Calculated properties

amorphous SiO2 slab bearing 4.1 OH per square nanometer of surface, band of the O-H stretch of hydrogen-bonded OH bonded to Si (one mode per cell) at the reacting site before the step O-H* + Si(nPr)(OMe)3 → O-Si(nPr)(OMe)2* + MeOH, 1.5 nm² cell / rev-vdW-DF2 (remark: not checked against measurements; one small patch, and a learned potential made the glass) / infrared intensity (per cell, field normal to the surface): 11 km/mol
H/Si(100)-(2×1) at 1 ML coverage (one H on each dimerized Si), band of the wag of CH2 bonded to C and Si (mixed with the rock of CH3 bonded to C; one mode per cell) at the reacting site after the step Si-H* + Si(nPr)(OMe)3 → Si-Si(nPr)(OMe)2* + MeOH, 1.2 nm² cell / DFT (PBEsol) (remark: not checked against measurements; the product may have lower forms) / infrared intensity (per cell, field normal to the surface): 0.3 km/mol
β-Si3N4(0001) surface terminated with 6.0 NH2 and 6.0 NH per nm², band of the symmetric N-H stretch of weakly hydrogen-bonded NH2 bonded to Si (one mode per cell) at the reacting site after the step N-H* + SiMe2(NMe2)2 → N-SiMe(NMe2)2* + CH4, 1.5 nm² cell / rev-vdW-DF2 (remark: not checked against measurements; the product may have lower forms) / infrared intensity (per cell, field normal to the surface): 24 km/mol
OH-terminated α-Al2O3(0001) with 15.3 bridging OH nm⁻², band of the bend of OH bonded to two Al (the 2nd highest in wavenumber of 3 such; 2 modes per cell) at the reacting site before the step O-H* + SiCl4 → O-SiCl3* + HCl, 1.4 nm² cell / DFT (PBEsol) (remark: not checked against measurements; less sure, as it couples to atoms that were held; rough, from few k-points) / infrared intensity (per cell, summed over both in-plane directions): 320 km/mol